rev-vdW-DF2 predicts that a bilayer of HfSSe (Se-Hf-S from the bottom) on HfSSe (S-Hf-Se from the bottom) in AbC AbC stacking (bottom-up stacking notation, uppercase anions) (remark: not checked against measurements) has a rigid-layer shear mode frequency of 16.8 cm^-1 and a rigid-layer compressional mode frequency of 30.0 cm^-1.
r2SCAN+rVV10 gives a ZnBr2/SnSe2 bilayer with CdI2-type ZnBr2 over SnSe2, antiparallel, in AbC BaC stacking (registry given bottom first, anions in caps, strained to a shared lattice constant a) (remark: not checked against measurements; rough, as the fitted sliding curve is poor) a rigid-layer shear mode frequency of 13.4 cm^-1.